Computed values

compound; space group; case; method; remark; average volume per atom [Å^3/atom]
ordered In0.5Ga0.5As; Cm; -; GGA-PBEsol; -; 25.5
MoNbS4; P-6m2; biaxial ε∥ = +2.4%, (0001) plane; PBE+D3(BJ); -; 18.8
Sb2Ti2O7; Fd-3m; -; SevenNet-0 (machine-learned potential); -; 12.3
ordered AlAs0.5Sb0.5; R3m; biaxial ε∥ = -0.75%, (0001) plane; GGA-PBE; -; 26.5
GaB3N3P; Cm; -; MACE-MPA-0+D3(BJ) (machine-learned potential); -; 11.3
ordered Ga1.5Al0.5O3; Cm; biaxial ε∥ = -1%, (001) plane; SevenNet-l3i5 (machine-learned potential); -; 10.4
Ni3Pd; Fm-3m; -; MACE-MPA-0 (machine-learned potential); -; 12.2
TiWAl6; P4/mmm; biaxial ε∥ = -0.8%, (001) plane; EAM (force field); doubtful: it relaxed to a cell whose proportions differ from the given one's by over 8%; 16.8